| Compound | System | Functional | Remark | E$_{B}$(O 1s) − ⟨E$_{B}$(O 1s, defect-free film)⟩ [eV] |
|---|---|---|---|---|
| underdense amorphous InGaZnO$_{4}$ of density 5.24 g/cm³ | O atom (neighbours Ga at 1.86 Å (which has 4 O), Zn at 1.99 Å (5 O), Zn at 2.06 Å (5 O), In at 2.34 Å (6 O)), defect-free, quenched sample 5 | r2SCAN ΔSCF | not checked against measurements; a learned potential made the glass | 0.05 |